DFT results

Q: What does DFT-r2SCAN give for YLuIn₂Al₄ in P4/mmm, tetragonal?
A: The C33 is 150.8 GPa, the C44 is 58.62 GPa, the ν_VRH is 0.189, the aggregate compressional wave velocity VP is 4.982 km/s, the shear sound speed (polycrystalline) is 3.085 km/s and the elastic Debye temperature θD is 370.9 K.